Simulation summary

When Ag2 O5 Se2 Sr3 Y2 in No. 139 is calculated with r2SCAN (remark: without LO-TO splitting), the top zone-centre optical mode is 680 cm⁻¹.